DFT results

Compound; System; Method; Remark; Result
Al(CH3CH(CH3)O)I(ads) → Al(CH3CH(CH3)O)(ads) + I(ads) on γ-TiAl(110) (Al termination); -; optB88-vdW//rev-vdW-DF2; this method puts whole depositions too far uphill; reaction energy at infinite separation of the adsorbed species 0.74 eV
*BH2Cl → *BH2 + *Cl over Mo(111); -; RPBE//rev-vdW-DF2; not checked against measurements; reaction energy at infinite separation of the adsorbed species -1.06 eV
a-Ta2O5 with a surface OH coverage of 4.7 per nm²; reaction HfCl4 → HfCl3* + Cl*, 1.27 nm² supercell; rev-vdW-DF2//r2SCAN+rVV10; "not checked against measurements; one patch of a glass that a learned potential made; the slab has a lower form"; reaction energy before product desorption, relative to the separated reactants -1.75 eV
pristine Ru(0001); "reaction Ru(tmm)(CO)3 → Ru(tmm)(CO)2* + CO* (Ru(tmm)(CO)3 = tricarbonyl(trimethylenemethane)ruthenium) at a full inhibitor layer of benzaldehyde (bound by benzaldehyde → C7H5O* + ½ H2; 2.5 per nm²), less one molecule per cell,, 1.57 nm² supercell"; rev-vdW-DF2//r2SCAN+rVV10; "not checked against measurements; the inhibitors move aside, over an unknown barrier"; reaction energy before product desorption, relative to the separated reactants -2.20 eV
bare C54-TiSi2(001) slab; "reaction AcOH → C2H3O2* + H* (by C-H scission; AcOH = acetic acid), 1.57 nm² supercell"; r2SCAN+rVV10; "not checked against measurements; other bonds change too; the slab has a lower form"; reaction energy before product desorption, relative to the separated reactants -0.92 eV
the reaction HCOO* → CO2* + H* on Ir(111) precovered with 13.6 F per nm²; 1.03 nm² cell; rev-vdW-DF2; not checked against measurements; reaction energy at infinite separation of the adsorbed species 0.34 eV
*CH2CHCH2O → *CH2CHCH2 + *O over Co(0001); -; rev-vdW-DF2; not checked against measurements; reaction energy at infinite separation of the adsorbed species -0.81 eV
clean (100) surface of TiN; "reaction [C2H5O]* + HfCl4 → Cl* + [C2H5O]HfCl3 at a full inhibitor layer of ethanol (bound by EtOH → C2H5O* + ½ H2; 6.7 per nm²), 1.78 nm² supercell"; rev-vdW-DF2//r2SCAN+rVV10; "not checked against measurements; in the adsorbed product the ligand only bridges to the surface"; reaction energy before product desorption, relative to the separated reactants 0.87 eV
the reaction MoO(NH)Cl2* → MoO(NH)Cl* + Cl* on Mo/N-terminated β-Mo2N(001); -; optB88-vdW//rev-vdW-DF2; this method puts whole depositions too far uphill; reaction energy at infinite separation of the adsorbed species 0.31 eV
Cl atom transfer from adsorbed SiBrCl2 to the Si-terminated (112) surface of tetragonal MoSi2, leaving SiBrCl*; -; optB88-vdW//rev-vdW-DF2; not checked against measurements; reaction energy at infinite separation of the adsorbed species -0.28 eV
the reaction Ni(Me-amd)* → Ni(CH3NC(CH3)NCH2)* + H* on Al/Ni-terminated NiAl(110); Me-amd: N,N'-dimethylacetamidinate; r2SCAN+rVV10//rev-vdW-DF2; this method puts whole depositions too far uphill; reaction energy at infinite separation of the adsorbed species 0.25 eV
compacted amorphous SiO2; reaction Si-O + H2O → Si-OH + H-O of one molecule with one Si-O bond, site selected as typical, Si–O distance 1.61 Å, first shell of 4 O for the attacked Si and 2 Si for the leaving O, Si–O–Si = 143°; r2SCAN+rVV10; "this method missed its lab check on reaction energies; the glass is a bond-switching model"; energy change on reaction, starting from the free gas and the gas-free glass (negative when favoured) 0.90 eV
elementary step CNH* → CN* + H* on the Si-terminated (210) surface of TiSi (cell with b < c < a); -; RPBE//rev-vdW-DF2; not checked against measurements; reaction energy at infinite separation of the adsorbed species 0.04 eV
pristine W(110); "reaction HfCl4 → HfCl3* + Cl* at a full inhibitor layer of tris(dimethylamino)(methyl)silane (bound by SiMe(NMe2)3 → SiC5H15N2* + C2H6N*; 1.3 per nm²), 1.48 nm² supercell"; rev-vdW-DF2//r2SCAN+rVV10; "not checked against measurements; a product has no bond to the surface, and might desorb; other bonds change too; the inhibitors move aside, over an unknown barrier"; reaction energy before product desorption, relative to the separated reactants -1.32 eV
pristine Cu(111); "reaction BuNH2 → C4H10N* + H* (by N-H scission; BuNH2 = butylamine), 0.88 nm² supercell"; RPBE//r2SCAN+rVV10; not checked against measurements; ΔE_rxn (separated reactants → adsorbed products, surface annealed) 0.85 eV
β-Si3N4(0001) (NH2: 6.0 nm⁻², NH: 6.0 nm⁻²); "etch step (*N)2(*NH)GeF + HCl(g) → (*N)2GeClF···*NH2 (HCl adding across the Ge-N back bond (to *NH); Ge in place of the reacting Si atom), 1.50 nm² surface cell"; rev-vdW-DF2//r2SCAN+rVV10; not checked against measurements; E(product) − E(separated reactants) -0.10 eV